TiMnIrZn (F-43m), (110) surface, 8.5 Å film / LDA / density of states within about 0.2 eV of the Fermi level 0.845 states/eV per atom / spin polarisation near the Fermi level -44.47 % / largest spin moment on one atom 3.429 μB
MgSc2Pd4Sn (R-3m), (11-20) surface, 6.8 Å film / GGA-PBEsol / density of states within about 0.2 eV of the Fermi level 0.533 states/eV per atom
Pb3Au (I-42m), (100) surface plane, slab thickness = 9.0 Å / GGA-PBEsol / density of states within about 0.2 eV of the Fermi level 0.517 states/eV per atom
Sc2Ge (P4/nmm), (001) surface, 22.3 Å film / r²SCAN+rVV10 / density of states within about 0.2 eV of the Fermi level 0.556 states/eV per atom
SnLa2Se5, (100) film, approximately 12 Å thick, indexed in the ordered unit cell, with Te on the outermost Se sites / rev-vdW-DF2 / density of states within about 0.2 eV of the Fermi level 0.128 states/eV per atom
Bi2HgSn2 (P-1), (001) surface plane, slab thickness = 23.0 Å / optB86b-vdW (remark: doubtful) / density of states within about 0.2 eV of the Fermi level 0.543 states/eV per atom
Ag, (311) surface plane, slab thickness = 12.2 Å / r²SCAN / density of states within about 0.2 eV of the Fermi level 0.248 states/eV per atom
VScB4 (P6/mmm) / r²SCAN / density of states within about 0.2 eV of the Fermi level 0.196 states/eV per atom
VInSe2 (P-6m2), (11-20) surface plane, slab thickness = 9.8 Å / HSE / density of states within about 0.2 eV of the Fermi level 0.293 states/eV per atom
GaVHf (P4/nmm) / HISS / density of states within about 0.2 eV of the Fermi level 0.562 states/eV per atom
SnAuCu (F-43m), (110) surface plane, slab thickness = 8.6 Å / GGA-PBEsol (remark: doubtful) / density of states within about 0.2 eV of the Fermi level 0.355 states/eV per atom
SnAgPd2 (Fm-3m), (110) surface plane, slab thickness = 9.0 Å / HSE / density of states within about 0.2 eV of the Fermi level 0.334 states/eV per atom